At the HSE03+SOC level, the (100) surface of MgPt2Al (space group I4/mmm) (6.1 Å film) shows a calculated band gap of 0.00 eV. At the HSE06 level, Pt_{Cu} (next to 10 Cu, 3 Ni and 1 Y) in Cu9Ni3Y (space group No. 2) (1 in every 18 substituted) shows a density of states within about 0.4 eV of the Fermi level of 0.326 states/eV per atom. At the HSE06 level, the (110) surface of AgCu6 (space group Immm) (8.4 Å film) shows a work function of 4.57 eV. According to r²SCAN, neutral Ta_{Nb} (site 4 of 5) in RhNb14Ta (space group No. 123) (simulation box of 32 atoms) has a density of states within about 0.4 eV of the Fermi level of 1.110 states/eV per atom. According to r²SCAN, a neutral Ti-on-Nb antisite (6-fold site) in ZnTiNb2O8 (space group P2) (24-atom cell, from the pure elements) has a formation energy of 1.30 eV. According to r²SCAN, Ba4Si3GeN8 (space group No. 81) has an onset of strong absorption (10 per μm) of 3.358 eV, a reflectance at 589 nm of 18.27 %, a refractive index at 589 nm of 2.493, an extinction coefficient at 589 nm of 0.000, a refractive index at 193 nm of 2.527 and an extinction coefficient at 193 nm of 1.381. At the r²SCAN level, Hf_{Ta} in NiTa3 (space group No. 223) (1 in every 24 substituted) shows a substitution energy of -0.02 eV. According to r²SCAN, Pt3WRe2Hf6 (space group No. 65) has a formation energy of -0.74 eV/atom.